formula & space group & system & theory & remark & result \\
\hline
barium hafnium oxide Ba3Hf2O7 & I4/mmm & +1.5% biaxial strain in the (100) plane & GW (G0W0 from r2SCAN) & - & calculated band gap 5.0 eV \\
yttrium aluminum gallium nitride YAl2Ga2N5 & R3m & - & SevenNet-l3i5 (machine-learned potential) & - & ΔEf -0.9 eV atom⁻¹ \\
Zn5S3Te2 & C2 & +3% uniaxial strain along [010], other dimensions held & r2SCAN+SOC & - & calculated minimum direct band gap 1.694 eV \\
Pt & - & +0.75% biaxial strain in the (111) plane & r2SCAN+SOC & - & ρλ perpendicular to the c-axis 4.614 10⁻¹⁶ Ω m²; ρλ along the c-axis 4.089 10⁻¹⁶ Ω m²; energy difference ΔE with respect to the unstrained lattice 1.516 meV/atom; average in-plane stress (tensile positive) 2.138 GPa \\
Au6Ag & P4/mmm & - & SOGGA & - & cell volume per atom 18 Å^3/atom \\
lanthanum manganese zinc nitride La6MnZnN2 & I4/mmm & +2.4% biaxial strain in the (110) plane, other dimensions held & DFT (PBEsol) & - & net spin moment 0.4 μB per atom \\
mercury thallium lead bromide HgTl2PbBr4 & C2/m & - & PBEsol+D3(BJ) & doubtful: it includes the strain energy of another functional's geometry & ΔEf -0.8 eV atom⁻¹ \\
calcium cobalt platinum oxide CaCoPtO6 & P312 & - & DFT (PBEsol) & - & net spin moment 0.3 μB per atom \\
Ga2CdO4 spinel & - & - & PET-OMat-S (machine-learned potential) & - & minimum optical phonon frequency ω_min at the Γ point (imaginary modes negative) 124.3 1/cm \\
BaLaAuS3 & Cmcm & - & DFT (PBEsol) & - & calculated band gap 1.6 eV \\
HfTi4S4Se6 & P3m1 & - & HSE06+D3(BJ) & - & DOS within ~0.4 eV of EF 0.164 states/eV per atom; Hill-averaged shear modulus GH 36.61 GPa; Hill Young's modulus EH 87.26 GPa; second-order elastic constant C11 143.4 GPa; second-order elastic constant C12 27.38 GPa; second-order elastic constant C13 13.25 GPa \\
lutetium yttrium gallium nitride Lu2Y2GaN5 & R-3m & - & HSE06 hybrid DFT & - & elastic Debye temperature θD 443.9 K \\
NaGeH3 & R3m & - & PET-OMAD-S (machine-learned potential) & without LO-TO splitting & maximum zone-center phonon frequency (no LO-TO splitting) 1716 1/cm \\
InGaAl2N4 & I-4 & - & r2SCAN meta-GGA & - & minimum optical phonon frequency ω_min at the Γ point (imaginary modes negative) 181.8 1/cm \\
barium strontium hafnium oxide Ba3SrHf4O12 & Amm2 & +2.4% biaxial strain in the (001) plane & HSE06 hybrid DFT & - & calculated minimum direct band gap 5.079 eV \\
Hf-Zr-Rh-Cu compound HfZr5Rh4Cu2 & I4mm & +3% biaxial strain in the (110) plane & r2SCAN+SOC & - & DOS within ~0.4 eV of EF 0.832 states/eV per atom; energy difference ΔE with respect to the unstrained lattice 11.04 meV/atom; average in-plane stress (tensile positive) 2.985 GPa \\